DFT results

When KIOF4 (space group P4/n) is calculated with G0W0 with spin-orbit coupling, the calculated band gap is 8.74 eV. When Gd2Ta3N5 (space group P63/mmc) is calculated with r²SCAN, the calculated band gap is 0.00 eV. We ran r²SCAN on intermetallic LiMn₅Au₃ (space group #38) and found that its calculated band gap is 0.00 eV. We ran r2SCAN+rVV10 on Ba3SnSe3Cl2 (space group P63/mcm) and found that its calculated band gap is 1.64 eV.